Calculated properties

When HfSnCl8 (space group P2) is calculated with PBE+D3(BJ) (remark: doubtful), the mean electron mass is 3.11 electron masses.

We ran WC on tetragonal ZrPb3O5 (space group I4/mcm) and found that its mean electron mass is 0.87 electron masses.